Within TM, Hg incorporated on the Ga sublattice in Cr6GaAs (Pm-3, no. 200) (1 out of 4) is found to have a ΔE_sub of 2.93 eV.